At the LDA level, ZnTe (zinc telluride) shows a hole effective mass (harmonic mean over directions) of 0.179 m_e. Experimentally, it has a hole mass of 0.65 m_e (zincblende, 300 K).

According to LDA, CuAu-ordered GaP0.5As0.5 has a stiffness matrix element C33 of 126.2 GPa, a stiffness matrix element C44 of 62.32 GPa, a Poisson's ratio (Hill) of 0.241, an estimated Vickers hardness (empirical correlation) of 7.489 GPa, an isotropic aggregate V_P of 5.496 km s⁻¹ and a transverse sound velocity v_t of the polycrystalline aggregate of 3.208 km s⁻¹.

According to r²SCAN, B2 CoFe [Pm-3m] has a density of states N(E) averaged over approximately E_F ± 0.2 eV of 0.354 states/eV per atom, an average band velocity magnitude at E_F of 6.521 10⁵ m/s, a near-E_F spin polarization of -29.31 % and a maximum local spin moment of 3.034 μB. Experiment gives it an ordered moment of 2.9 μB (for Fe, ordered alloy, neutron diffraction and magnetometer).

According to LDA, tetragonal Ti4CN [I-4m2] (uniaxial strain ∥ [100]: +2%) has a density of states N(E) averaged over approximately E_F ± 0.2 eV of 0.538 states/eV per atom, a strain energy per atom of 5.771 meV/atom and a σ (uniaxial, tension positive) of 7.106 GPa.